Calculated properties

| compound | method | remark | static relative permittivity |
|---|---|---|---|
| amorphous Si78H22 at 1.962 g/cm³ | r2SCAN meta-GGA | a learned potential made the glass | 11.7 |
| Ge₀.₁₅Te₀.₁₅S₀.₇ glass | r2SCAN meta-GGA | a learned potential made the glass | 9.04 |